First-principles data

NH<sub>2</sub> adsorbed on bare Si(111), with adatoms and rest atoms (2×2), 0.65 intact molecules per nm²; r2SCAN+rVV10 (remark: the gap nearly closes, so it's sensitive to the cell and method); deformation energy of the surface 0.37 eV; deformation energy of the adsorbate 0.04 eV; adsorbate-surface interaction energy E<sub>int</sub> at the adsorbed geometry -4.03 eV; nonlocal correlation contribution to the adsorption energy (dispersion) -0.08 eV; ΔZPVE upon adsorption 0.17 eV; highest harmonic vibrational frequency of the adsorbate 3613 1/cm
MoO<sub>2</sub>Cl<sub>2</sub> adsorbate on bixbyite Y<sub>2</sub>O<sub>3</sub>(111) bearing 9.3 F per nm² from fluorination, 0.52 intact molecules per nm²; r2SCAN+rVV10 (remark: one of several forms of this termination); deformation energy of the surface 1.41 eV; deformation energy of the adsorbate 2.17 eV; adsorbate-surface interaction energy E<sub>int</sub> at the adsorbed geometry -5.80 eV; nonlocal correlation contribution to the adsorption energy (dispersion) -0.43 eV; ΔZPVE upon adsorption 0.03 eV; highest harmonic vibrational frequency of the adsorbate 991 1/cm
SF<sub>6</sub> on hydroxylated β-phase Ga<sub>2</sub>O<sub>3</sub>(010), 5.8 terminal and 5.8 bridging OH per nm², 0.73 intact molecules per nm²; r2SCAN+rVV10; deformation energy of the surface 0.01 eV; deformation energy of the adsorbate 0.01 eV; adsorbate-surface interaction energy E<sub>int</sub> at the adsorbed geometry -0.42 eV; nonlocal correlation contribution to the adsorption energy (dispersion) -0.28 eV
B2H6 adsorbed on hydroxylated wurtzite ZnO(0001), with 5.6 bridging OH per nm², coverage 0.92 per nm², intact; r2SCAN+rVV10 (remark: the slab has an unscreened polarization field; at best metastable, as a reacted form is lower in r2SCAN+rVV10); deformation energy of the surface 0.02 eV; deformation energy of the adsorbate 0.00 eV; adsorbate-surface interaction energy E<sub>int</sub> at the adsorbed geometry -0.43 eV; nonlocal correlation contribution to the adsorption energy (dispersion) -0.22 eV
CO adsorbed on a bare NiO(100) slab, 0.73 intact molecules per nm²; r2SCAN+rVV10 (remark: no Hubbard U); deformation energy of the surface 0.13 eV; deformation energy of the adsorbate 0.00 eV; adsorbate-surface interaction energy E<sub>int</sub> at the adsorbed geometry -1.00 eV; nonlocal correlation contribution to the adsorption energy (dispersion) -0.13 eV; ΔZPVE upon adsorption 0.06 eV; highest harmonic vibrational frequency of the adsorbate 2136 1/cm
Si<sub>2</sub>Cl<sub>6</sub> adsorbed on the clean Ti(0001) surface, 0.84 intact molecules per nm²; r2SCAN+rVV10 (remark: the slab's magnetism is unchecked; the slab's magnetism is probably much exaggerated; at best metastable, as a reacted form is lower in r2SCAN+rVV10); deformation energy of the surface 0.05 eV; deformation energy of the adsorbate 0.01 eV; adsorbate-surface interaction energy E<sub>int</sub> at the adsorbed geometry -0.63 eV; nonlocal correlation contribution to the adsorption energy (dispersion) -0.44 eV
atomic H adsorbed on bare diamond(100), with symmetric dimers (2×1), θ = 0.99 nm⁻²; r2SCAN+rVV10; deformation energy of the surface 0.38 eV; adsorbate-surface interaction energy E<sub>int</sub> at the adsorbed geometry -4.54 eV
ClF<sub>3</sub> on the (101) surface of α-cristobalite SiO<sub>2</sub> carrying 4.9 F atoms per nm², 0.61 intact molecules per nm²; r2SCAN+rVV10; deformation energy of the surface 0.02 eV; deformation energy of the adsorbate 0.01 eV; adsorbate-surface interaction energy E<sub>int</sub> at the adsorbed geometry -0.39 eV; nonlocal correlation contribution to the adsorption energy (dispersion) -0.18 eV; ΔZPVE upon adsorption 0.02 eV; highest harmonic vibrational frequency of the adsorbate 745 1/cm
TDMAS on bare Al(111), 0.91 intact molecules per nm²; r2SCAN+rVV10; deformation energy of the surface 0.00 eV; deformation energy of the adsorbate 0.03 eV; adsorbate-surface interaction energy E<sub>int</sub> at the adsorbed geometry -0.71 eV; nonlocal correlation contribution to the adsorption energy (dispersion) -0.48 eV
SiMe3Cl adsorbed on Ge(110), with one H on each top Ge atom, 0.74 intact molecules per nm²; r2SCAN+rVV10; deformation energy of the surface 0.00 eV; deformation energy of the adsorbate 0.00 eV; adsorbate-surface interaction energy E<sub>int</sub> at the adsorbed geometry -0.30 eV; nonlocal correlation contribution to the adsorption energy (dispersion) -0.23 eV
(2,4-dimethylpentadienyl)(ethylcyclopentadienyl)ruthenium adsorbed on bare β-Mo2N(001), 0.69 intact molecules per nm²; r2SCAN+rVV10 (remark: partly dissociated, with a bond stretched by over 18%; the surface is metastable, as it has a lower form); deformation energy of the surface 1.20 eV; deformation energy of the adsorbate 7.70 eV
CH<sub>4</sub> adsorbed on hydroxylated MgO(111), with 13.1 bridging OH per nm², 1.09 intact molecules per nm²; r2SCAN+rVV10; deformation energy of the surface 0.00 eV; deformation energy of the adsorbate 0.00 eV; adsorbate-surface interaction energy E<sub>int</sub> at the adsorbed geometry -0.13 eV; nonlocal correlation contribution to the adsorption energy (dispersion) -0.08 eV; ΔZPVE upon adsorption 0.03 eV; highest harmonic vibrational frequency of the adsorbate 3144 1/cm
RuCp2 adsorbed on bare NiSi(010), in the setting Pnma, whose b is the shortest axis, 0.89 intact molecules per nm²; r2SCAN+rVV10 (remark: partly dissociated, with a bond stretched by over 18%; the thin slab distorts; the surface is metastable, as it has a lower form); deformation energy of the surface 0.27 eV; deformation energy of the adsorbate 5.57 eV; adsorbate-surface interaction energy E<sub>int</sub> at the adsorbed geometry -8.07 eV; nonlocal correlation contribution to the adsorption energy (dispersion) -0.88 eV
MoO<sub>2</sub>Cl<sub>2</sub> on the 0.25 ML fcc-O (2×2) precovered Pt(111) surface, 0.94 intact molecules per nm²; r2SCAN+rVV10 (remark: the program warned about an electronic state; a bond of the surface opens); deformation energy of the surface 2.46 eV; deformation energy of the adsorbate 2.63 eV; adsorbate-surface interaction energy E<sub>int</sub> at the adsorbed geometry -7.16 eV; nonlocal correlation contribution to the adsorption energy (dispersion) -0.69 eV; ΔZPVE upon adsorption 0.03 eV; highest harmonic vibrational frequency of the adsorbate 1011 1/cm
SiH2I2 adsorbed on bare β-Si3N4(0001), coverage 0.67 per nm², intact; r2SCAN+rVV10 (remark: the surface is metastable, as it has a lower form; at best metastable, as a reacted form is lower in r2SCAN+rVV10); deformation energy of the surface 0.28 eV; deformation energy of the adsorbate 0.07 eV; adsorbate-surface interaction energy E<sub>int</sub> at the adsorbed geometry -1.82 eV; nonlocal correlation contribution to the adsorption energy (dispersion) -0.46 eV; ΔZPVE upon adsorption 0.02 eV; highest harmonic vibrational frequency of the adsorbate 2277 1/cm
Ta(NMe2)5 adsorbed on hydroxylated hexagonal La2O3(0001), with 10.0 OH per nm², 0.83 intact molecules per nm²; r2SCAN+rVV10 (remark: one of several forms of this termination; the surface is metastable, as it has a lower form; a bond of the surface opens); deformation energy of the surface 1.00 eV; deformation energy of the adsorbate 0.98 eV; adsorbate-surface interaction energy E<sub>int</sub> at the adsorbed geometry -3.34 eV; nonlocal correlation contribution to the adsorption energy (dispersion) -0.84 eV
Mo(CO)6 on the chlorinated (-111) surface of monoclinic HfO2, carrying 2.3 terminal and 6.9 bridging Cl per nm², molecular adsorption, coverage 0.76 nm⁻²; r2SCAN+rVV10; deformation energy of the surface 0.00 eV; deformation energy of the adsorbate 0.01 eV; adsorbate-surface interaction energy E<sub>int</sub> at the adsorbed geometry -0.49 eV; nonlocal correlation contribution to the adsorption energy (dispersion) -0.36 eV
SiMe2(NMe2)2 adsorbed on fluorinated bixbyite In2O3(111), with 3.4 bridging F per nm², coverage 0.56 per nm², intact; r2SCAN+rVV10 (remark: a bond of the surface opens); deformation energy of the surface 0.52 eV; deformation energy of the adsorbate 0.77 eV; adsorbate-surface interaction energy E<sub>int</sub> at the adsorbed geometry -2.82 eV; nonlocal correlation contribution to the adsorption energy (dispersion) -0.80 eV
SiH<sub>2</sub>Cl<sub>2</sub> adsorption complex on hydroxylated α-Al<sub>2</sub>O<sub>3</sub>(0001) (5.1 terminal OH/nm², 5.1 bridging OH/nm²), 0.73 intact molecules per nm²; r2SCAN+rVV10 (remark: at best metastable, as a reacted form is lower in r2SCAN+rVV10); deformation energy of the surface 0.78 eV; deformation energy of the adsorbate 2.28 eV; adsorbate-surface interaction energy E<sub>int</sub> at the adsorbed geometry -3.67 eV; nonlocal correlation contribution to the adsorption energy (dispersion) -0.38 eV; ΔZPVE upon adsorption 0.04 eV; highest harmonic vibrational frequency of the adsorbate 2326 1/cm
O<sub>2</sub> adsorbed on fluorinated anatase TiO<sub>2</sub>(001) with 4.7 terminal F per nm², 0.78 intact molecules per nm²; r2SCAN+rVV10 (remark: the real surface's reconstruction is left out); deformation energy of the surface 0.00 eV; deformation energy of the adsorbate 0.00 eV; adsorbate-surface interaction energy E<sub>int</sub> at the adsorbed geometry -0.17 eV; nonlocal correlation contribution to the adsorption energy (dispersion) -0.10 eV; ΔZPVE upon adsorption 0.02 eV; highest harmonic vibrational frequency of the adsorbate 1619 1/cm
HfCp(NMe2)3 adsorbed on Si0.5Ge0.5(100), with OH on each dimer's Si and H on its Ge, on alternate sides of the row, coverage 0.82 per nm², intact; r2SCAN+rVV10 (remark: one random arrangement of the alloy); deformation energy of the surface 0.24 eV; deformation energy of the adsorbate 0.12 eV; adsorbate-surface interaction energy E<sub>int</sub> at the adsorbed geometry -1.39 eV; nonlocal correlation contribution to the adsorption energy (dispersion) -0.59 eV
AsH3 adsorbed on bare Cu(100), coverage 0.99 per nm², intact; r2SCAN+rVV10; deformation energy of the surface 0.03 eV; deformation energy of the adsorbate 0.04 eV; adsorbate-surface interaction energy E<sub>int</sub> at the adsorbed geometry -0.89 eV; nonlocal correlation contribution to the adsorption energy (dispersion) -0.22 eV; ΔZPVE upon adsorption 0.04 eV; highest harmonic vibrational frequency of the adsorbate 2199 1/cm
W(CO)<sub>6</sub> + bare rutile SnO<sub>2</sub>(110) system, 0.78 intact molecules per nm²; r2SCAN+rVV10; deformation energy of the surface 0.08 eV; deformation energy of the adsorbate 0.17 eV; adsorbate-surface interaction energy E<sub>int</sub> at the adsorbed geometry -1.41 eV; nonlocal correlation contribution to the adsorption energy (dispersion) -0.51 eV
W(CO)<sub>6</sub> adsorption on GaN(0001) covered by NH<sub>2</sub> on 0.75 and NH<sub>3</sub> on 0.25 of the top Ga atoms, 0.95 intact molecules per nm²; r2SCAN+rVV10 (remark: the slab has an unscreened polarization field); deformation energy of the surface 0.01 eV; deformation energy of the adsorbate 0.01 eV; adsorbate-surface interaction energy E<sub>int</sub> at the adsorbed geometry -0.50 eV; nonlocal correlation contribution to the adsorption energy (dispersion) -0.34 eV
SiMe3(NMe2) adsorbed on hydroxylated monoclinic ZrO2(-111), with 2.3 terminal OH, 2.3 bridging OH and 2.3 H2O per nm², 0.75 intact molecules per nm²; r2SCAN+rVV10; deformation energy of the surface 0.34 eV; deformation energy of the adsorbate 0.07 eV; adsorbate-surface interaction energy E<sub>int</sub> at the adsorbed geometry -1.26 eV; nonlocal correlation contribution to the adsorption energy (dispersion) -0.51 eV
GaMe3 adsorbed on InP(100)-(2×2), ending in P dimers with one H each, 0.72 intact molecules per nm²; r2SCAN+rVV10 (remark: at best metastable, as a reacted form is lower in r2SCAN+rVV10); deformation energy of the surface 0.08 eV; deformation energy of the adsorbate 0.20 eV; adsorbate-surface interaction energy E<sub>int</sub> at the adsorbed geometry -1.24 eV; nonlocal correlation contribution to the adsorption energy (dispersion) -0.33 eV
MoF6 adsorbed on bare Ni(111), coverage 1.20 per nm², intact; r2SCAN+rVV10; deformation energy of the surface 0.09 eV; deformation energy of the adsorbate 1.09 eV; adsorbate-surface interaction energy E<sub>int</sub> at the adsorbed geometry -3.12 eV; nonlocal correlation contribution to the adsorption energy (dispersion) -0.37 eV
O<sub>3</sub> on zinc-blende ZnS(110) with one H<sub>2</sub>S per top Zn, two thirds molecular and one third as SH + H, 0.82 intact molecules per nm²; r2SCAN+rVV10 (remark: at best metastable, as a reacted form is lower in r2SCAN+rVV10); deformation energy of the surface 0.11 eV; deformation energy of the adsorbate 0.05 eV; adsorbate-surface interaction energy E<sub>int</sub> at the adsorbed geometry -0.65 eV; nonlocal correlation contribution to the adsorption energy (dispersion) -0.15 eV; ΔZPVE upon adsorption 0.03 eV; highest harmonic vibrational frequency of the adsorbate 1119 1/cm
MoO2Cl2 adsorbed on AlN(0001), with three F for every four top Al atoms, coverage 1.00 per nm², intact; r2SCAN+rVV10 (remark: the slab has an unscreened polarization field; a bond of the surface opens); deformation energy of the surface 1.28 eV; deformation energy of the adsorbate 0.53 eV; adsorbate-surface interaction energy E<sub>int</sub> at the adsorbed geometry -4.94 eV; nonlocal correlation contribution to the adsorption energy (dispersion) -0.38 eV; ΔZPVE upon adsorption 0.06 eV; highest harmonic vibrational frequency of the adsorbate 947 1/cm